First-principles data

At the PBEsol+DMFT level, LiMgPdSn-type CoCrFeGe (+1.6% biaxial strain in the (001) plane, other dimensions held) shows a largest local d moment surviving at long times in the paramagnet of 2.359 μB and a largest instantaneous d-shell moment m_inst of 2.893 μB.
At the PBEsol+DMFT level, CrCuPt₆ (P4/mmm) (P4/mmm order with 67% unlike pairs) shows a largest local d moment surviving at long times in the paramagnet of 3.193 μB and a largest instantaneous d-shell moment m_inst of 3.518 μB.